{"compound": "gaseous FeF2(CO)4", "system": "name: tetracarbonyldifluoroiron", "method": "r2SCAN-D4//ωB97X-D3(BJ)", "remark": "not checked against measurements; a ground state's spin is unsure", "ionisation energy (vertical) [eV]": 9.32, "first adiabatic ionization energy [eV]": 9.43, "vertical EA [eV]": 1.15, "EA_ad (rearranged anion structure) [eV]": 2.62}
{"compound": "gaseous GaMe2(NEt2)", "system": "name: (diethylamido)dimethylgallium", "method": "B2GP-PLYP-D3(BJ)//ωB97X-D3(BJ)", "ionisation energy (vertical) [eV]": 7.73}
{"compound": "gaseous InF", "system": "name: indium monofluoride", "method": "PBE0-D3(BJ)//ωB97X-D3(BJ)", "remark": "not checked against measurements", "ionisation energy (vertical) [eV]": 9.96, "first adiabatic ionization energy [eV]": 9.91, "vertical EA [eV]": 0.25, "adiabatic EA [eV]": 0.29, "vertical detachment energy of the anion [eV]": 0.32}
{"compound": "gaseous WCl4(OH)", "system": "name: tetrachloro(hydroxo)tungsten", "method": "PBE0-D3(BJ)//ωB97X-D3(BJ)", "remark": "not checked against measurements", "ionisation energy (vertical) [eV]": 8.61, "first adiabatic ionization energy [eV]": 8.31, "vertical EA [eV]": 2.79, "adiabatic EA [eV]": 3.04, "vertical detachment energy of the anion [eV]": 3.36}
{"compound": "gaseous Co(CO)(NO)(CNMe)", "system": "name: carbonyl(methyl isocyanide)(nitrosyl)cobalt", "method": "ωB97M-V//ωB97X-D3(BJ)", "remark": "spin-contaminated", "ionisation energy (vertical) [eV]": 6.81}
{"compound": "gaseous SiMe3(NHtBu)", "system": "name: (tert-butylamino)trimethylsilane", "method": "ωB97M-V//ωB97X-D3(BJ)", "remark": "not checked against measurements", "ionisation energy (vertical) [eV]": 8.31, "first adiabatic ionization energy [eV]": 7.85}
{"compound": "gaseous MoCp(CO)3", "system": "name: tricarbonyl(cyclopentadienyl)molybdenum", "method": "B2GP-PLYP-D3(BJ)//ωB97X-D3(BJ)", "ionisation energy (vertical) [eV]": 7.82}
{"compound": "gaseous Ru(O2CH)", "system": "name: (formato)ruthenium", "method": "B2GP-PLYP-D3(BJ)//ωB97X-D3(BJ)", "remark": "not checked against measurements", "ionisation energy (vertical) [eV]": 8.22, "first adiabatic ionization energy [eV]": 7.87, "adiabatic EA [eV]": 1.09}
{"compound": "gaseous InMe(OSiH3)", "system": "name: methyl(siloxo)indium", "method": "CCSD(T)//ωB97X-D3(BJ)", "remark": "not checked against measurements", "ionisation energy (vertical) [eV]": 7.82, "first adiabatic ionization energy [eV]": 6.76, "vertical EA [eV]": 1.68, "adiabatic EA [eV]": 2.09, "vertical detachment energy of the anion [eV]": 2.41}
{"compound": "gaseous TiH2F", "system": "name: fluorodihydridotitanium", "method": "B2GP-PLYP-D3(BJ)//ωB97X-D3(BJ)", "remark": "not checked against measurements", "ionisation energy (vertical) [eV]": 9.17, "adiabatic IP (cation undergoes rearrangement) [eV]": 7.47, "vertical EA [eV]": 0.81, "adiabatic EA [eV]": 1.06, "vertical detachment energy of the anion [eV]": 1.37}
{"compound": "gaseous MoSF3", "system": "name: trifluorosulfidomolybdenum", "method": "r2SCAN-D4//ωB97X-D3(BJ)", "remark": "not checked against measurements", "ionisation energy (vertical) [eV]": 8.65, "first adiabatic ionization energy [eV]": 8.37, "vertical EA [eV]": 1.79, "adiabatic EA [eV]": 2.40, "vertical detachment energy of the anion [eV]": 2.77}
{"compound": "gaseous TaF4(NHtBu)", "system": "name: (tert-butylamido)tetrafluorotantalum", "method": "r2SCAN-D4//ωB97X-D3(BJ)", "remark": "not checked against measurements", "ionisation energy (vertical) [eV]": 9.73, "vertical EA [eV]": 0.38, "adiabatic EA [eV]": 0.66, "vertical detachment energy of the anion [eV]": 1.34}
{"compound": "gaseous InCl(PH3)", "system": "name: chloro(phosphine)indium", "method": "B2GP-PLYP-D3(BJ)//ωB97X-D3(BJ)", "remark": "not checked against measurements", "ionisation energy (vertical) [eV]": 8.91, "first adiabatic ionization energy [eV]": 8.29, "vertical EA [eV]": 0.21, "adiabatic EA [eV]": 0.33, "vertical detachment energy of the anion [eV]": 0.42}
{"compound": "gaseous AlCl3(AsH3)", "system": "name: (arsine)trichloroaluminium", "method": "r2SCAN-D4//ωB97X-D3(BJ)", "remark": "not checked against measurements", "ionisation energy (vertical) [eV]": 10.30, "adiabatic EA [eV]": 1.12, "vertical detachment energy of the anion [eV]": 2.46}
{"compound": "gaseous SnH3(SH)", "system": "name: trihydrido(sulfanyl)tin", "method": "PBE0-D3(BJ)//ωB97X-D3(BJ)", "remark": "not checked against measurements", "ionisation energy (vertical) [eV]": 9.47, "first adiabatic ionization energy [eV]": 9.17, "adiabatic EA [eV]": 0.36, "vertical detachment energy of the anion [eV]": 1.67}
{"compound": "gaseous SiI(NMe2)3", "system": "name: tris(dimethylamino)iodosilane", "method": "PBE0-D3(BJ)//ωB97X-D3(BJ)", "remark": "not checked against measurements", "ionisation energy (vertical) [eV]": 7.76, "first adiabatic ionization energy [eV]": 7.34}
{"compound": "gaseous AlMe(NMe2)", "system": "name: (dimethylamido)(methyl)aluminium", "method": "CCSD(T)//ωB97X-D3(BJ)", "remark": "not checked against measurements", "ionisation energy (vertical) [eV]": 7.14, "first adiabatic ionization energy [eV]": 6.27, "vertical EA [eV]": 0.73, "adiabatic EA [eV]": 1.07, "vertical detachment energy of the anion [eV]": 1.30}
{"compound": "gaseous IrS3", "system": "name: iridium trisulfide", "method": "r2SCAN-D4//ωB97X-D3(BJ)", "remark": "not checked against measurements; the double hybrid and the other functionals disagree", "ionisation energy (vertical) [eV]": 8.70}
{"compound": "gaseous GeOI2", "system": "name: diiodooxogermanium", "method": "PBE0-D3(BJ)//ωB97X-D3(BJ)", "ionisation energy (vertical) [eV]": 9.74}
{"compound": "gaseous Ru(chd)(CO)2", "system": "name: dicarbonyl(1,3-cyclohexadiene)ruthenium", "method": "r2SCAN-D4//ωB97X-D3(BJ)", "remark": "not checked against measurements", "ionisation energy (vertical) [eV]": 7.90, "first adiabatic ionization energy [eV]": 6.98, "vertical EA [eV]": 0.99, "adiabatic EA [eV]": 1.34, "vertical detachment energy of the anion [eV]": 1.49}
{"compound": "gaseous TiCl2(OH)2", "system": "name: dichlorodihydroxotitanium", "method": "B2GP-PLYP-D3(BJ)//ωB97X-D3(BJ)", "remark": "not checked against measurements", "ionisation energy (vertical) [eV]": 11.17, "first adiabatic ionization energy [eV]": 10.52, "vertical EA [eV]": 0.95, "adiabatic EA [eV]": 1.71, "vertical detachment energy of the anion [eV]": 2.32}
{"compound": "gaseous CrBr4", "system": "name: chromium tetrabromide", "method": "CCSD(T)//ωB97X-D3(BJ)", "remark": "not checked against measurements; a large triples correction", "ionisation energy (vertical) [eV]": 9.68, "vertical EA [eV]": 3.37, "adiabatic EA [eV]": 3.94, "vertical detachment energy of the anion [eV]": 4.54}
{"compound": "gaseous AlCl(NMe3)", "system": "name: chloro(trimethylamine)aluminium", "method": "PBE0-D3(BJ)//ωB97X-D3(BJ)", "remark": "not checked against measurements", "ionisation energy (vertical) [eV]": 7.24, "first adiabatic ionization energy [eV]": 6.75}
{"compound": "gaseous Rh(acac)(C2H4)2", "system": "name: (acetylacetonato)bis(ethylene)rhodium", "method": "B2GP-PLYP-D3(BJ)//ωB97X-D3(BJ)", "remark": "not checked against measurements", "ionisation energy (vertical) [eV]": 7.60, "first adiabatic ionization energy [eV]": 7.40, "adiabatic EA [eV]": 0.21, "vertical detachment energy of the anion [eV]": 2.77}
{"compound": "gaseous Ir(NH2)2", "system": "name: diamidoiridium", "method": "r2SCAN-D4//ωB97X-D3(BJ)", "remark": "not checked against measurements", "ionisation energy (vertical) [eV]": 7.96, "vertical EA [eV]": 0.94, "adiabatic EA [eV]": 1.04, "vertical detachment energy of the anion [eV]": 0.98}
{"compound": "gaseous TaMeCl", "system": "name: chloro(methyl)tantalum", "method": "B2GP-PLYP-D3(BJ)//ωB97X-D3(BJ)", "remark": "not checked against measurements; a ground state's spin is unsure", "ionisation energy (vertical) [eV]": 7.29, "first adiabatic ionization energy [eV]": 6.93, "vertical EA [eV]": 1.07, "adiabatic EA [eV]": 1.23, "vertical detachment energy of the anion [eV]": 1.37}
{"compound": "gaseous SiH2(NH2)2", "system": "name: diaminosilane", "method": "ωB97M-V//ωB97X-D3(BJ)", "remark": "not checked against measurements", "ionisation energy (vertical) [eV]": 9.65, "first adiabatic ionization energy [eV]": 9.04}
{"compound": "gaseous ScCl2(OiPr)", "system": "name: dichloro(isopropoxo)scandium", "method": "r2SCAN-D4//ωB97X-D3(BJ)", "remark": "not checked against measurements", "ionisation energy (vertical) [eV]": 9.76, "first adiabatic ionization energy [eV]": 9.36, "vertical EA [eV]": 1.03, "adiabatic EA [eV]": 1.25, "vertical detachment energy of the anion [eV]": 1.48}
{"compound": "gaseous Sb(OH)", "system": "name: hydroxoantimony", "method": "PBE0-D3(BJ)//ωB97X-D3(BJ)", "remark": "not checked against measurements", "ionisation energy (vertical) [eV]": 8.12, "first adiabatic ionization energy [eV]": 8.02, "vertical EA [eV]": 0.94, "adiabatic EA [eV]": 1.04, "vertical detachment energy of the anion [eV]": 1.11}
{"compound": "gaseous SiF(SH)", "system": "name: fluoro(sulfanyl)silicon", "method": "PBE0-D3(BJ)//ωB97X-D3(BJ)", "remark": "not checked against measurements", "ionisation energy (vertical) [eV]": 9.55, "first adiabatic ionization energy [eV]": 9.26, "vertical EA [eV]": 0.42, "adiabatic EA [eV]": 0.73, "vertical detachment energy of the anion [eV]": 1.27}
{"compound": "gaseous MoCl4(NCMe)2", "system": "name: bis(acetonitrile)tetrachloromolybdenum", "method": "r2SCAN-D4//ωB97X-D3(BJ)", "remark": "not checked against measurements", "ionisation energy (vertical) [eV]": 7.40, "first adiabatic ionization energy [eV]": 7.16, "vertical EA [eV]": 2.03, "adiabatic EA [eV]": 2.36, "vertical detachment energy of the anion [eV]": 2.51}
{"compound": "gaseous SnMe3(NSi2H6)", "system": "name: (disilylamido)trimethyltin", "method": "B2GP-PLYP-D3(BJ)//ωB97X-D3(BJ)", "remark": "not checked against measurements", "ionisation energy (vertical) [eV]": 8.89, "first adiabatic ionization energy [eV]": 8.33}